DFT results

* an O vacancy near the interface of amorphous SiO2 on amorphous InGaZnO4 (model 2), 0.4 Å into the amorphous SiO2 from interface 1, at a site bonded to 2 In + 1 Si: DFT-HSE06 (remark: one site in one model) net spin moment (charge state 0) 0.00 μB, shortest distance across the vacancy, Si-In (charge state 0) 2.65 Å
* Si vacancy near the SiO2/4H-SiC interface, with SiO2 on both polar faces, depth 5.8 Å in 4H-SiC from interface 1, Si-face (0001) 4H-SiC/SiO2, 4-fold C-coordinated site: DFT-HSE06 (remark: one site in one model; the defect moves or rebonds away from this site) net spin moment (charge state +2) 0.00 μB, shortest distance across the vacancy, C-C (charge state +2) 1.49 Å